Simulation summary

RuAl(110) (clean surface), Cl atom (in Cl4Ta; bonded to Ta, and to 2 Ru of the surface) of reacted TaCl5 (split into Cl4Ta (on Al and Ru) and Cl (on Al and Ru)), surface concentration Γ = 1.00 nm⁻²
functional: RPBE ΔSCF on r2SCAN+rVV10 geometries
remark: its lab check passed, but had no case like this; other products may be lower
Cl 2p3/2 binding energy (referenced to the Fermi level, calibrated to one measured line): 198.77 eV